cubic MnZn6 (#225) | r²SCAN | plasma energy: 4.39 eV | v_F,rms: 7.67 ×10⁵ m/s | bulk resistivity × electron mean free path: 20.9 ×10⁻¹⁶ Ω m²
cubic La3TlC (#221) | r²SCAN | intensity reflection coefficient at 450 nm: 46 % | intensity reflection coefficient at 550 nm: 48 % | intensity reflection coefficient at 633 nm: 52 % | intensity reflection coefficient at 650 nm: 52 %
monoclinic Mg2InBi (#11) | r2SCAN+rVV10 | CIELAB lightness L*: 84 | CIE 1976 a* coordinate: 0.00 | CIELAB b* (+ yellow, − blue): -3 | CIELAB chroma C*: 3
tetragonal CuMg4O5 (#139) | HSE06 | calculated VBM–CBM gap: 0.77 eV